First-principles data

Compound  Case  Theory  Remark  O 1s XPS binding energy shift (initial-state approximation) referenced to the mean of all O sites in the defect-free film [eV]  O 1s binding energy shift without final-state effects, relative to the same atom in the absence of the defect [eV]
non-crystalline InGaZnO₄ formed by cooling at 270 kelvin per picosecond  O atom (bonded to 1 In and 2 Zn; 2.75 Å from the defect) at interstitial H (charge -1; as H on metal; nearest metals Zn at 1.6 Å, Zn at 2.0 Å, In at 2.7 Å, Ga at 2.8 Å and Zn at 3.1 Å)  r2SCAN meta-GGA  not checked against measurements; a learned potential made the glass; usually not the lowest form at this charge; includes a lasting rearrangement of the glass; without the cell's charged background, about 0.2 eV higher per unit of positive charge; with the core hole its sign may differ  -0.65  -0.12